Simulation summary

| Crystal | System | Functional | Remark | in-plane IR intensity per cell (x + y) [km/mol] |
|---|---|---|---|---|
| amorphous SiO2 with 4.1 OH per nm² | band of the Si-O stretch of O bonded to Ru and Si (mixed with the Si-O stretch of OH bonded to Si; one mode per cell) at the reacting site before the step O-H* + O-Ru(EtCp)* → (O)2Ru* + EtCpH (earlier: Ru(EtCp)(dmpd) binds at O-H and loses dmpd as Hdmpd; dmpd = 2,4-dimethylpentadienyl), 1.5 nm² cell | DFT-PBEsol | not checked against measurements; one small patch, and a learned potential made the glass; rough, from few k-points | 390 |